Computed values

LaScIn2O6 (R-3), -1.6% uniaxial strain along [11-20] | PBEsol0 | computed Eg: 5.04 eV